r2SCAN+rVV10 predicts that Nb on Mo's site in free-standing monolayer 2H-MoSe2 has a q at EF = E_VBM + Eg/2 of -1 e. r2SCAN+rVV10 predicts that nickel ad-atom on a single freestanding sheet of 2H-phase WSe2 (remark: a further charge may be stable) has a q at EF = E_VBM + Eg/2 of 0.00 e. HSE06 gives an adatom of S on free-standing monolayer MoS2 (2H) under 2% biaxial compression a q at EF = E_VBM + Eg/2 of 0.00 e and a sole stable charge state of 0.00 e. dielectric-dependent range-separated hybrid r2SCAN predicts that Nb on W's site beside a vacancy of S in free-standing monolayer 2H-WS2 (remark: a charge is only barely stable) has a q at EF = E_VBM + Eg/2 of -1 e, a q_max (stable charge states) of 1 e and a q_min (stable charge states) of -1 e.